Calculated properties

compound & theory & remark & migration barrier of the pair of substitutional Ti and a vacancy on W sites (along [001]) [eV] & migration barrier of the pair of substitutional Ti and a vacancy on W sites (along [1-30]) [eV] & migration barrier of the Ti interstitial or interstitialcy (along [001]) [eV] & migration barrier of the Ti interstitial or interstitialcy (along [1-30]) [eV] \\
\hline
grain boundary diffusion of Ti in bcc W along the Σ5(310)[001] symmetric tilt boundary & DFT (PBEsol) & the same calculation in r2SCAN missed its lab check & 2.23 & 2.27 & 0.83 & 0.83 \\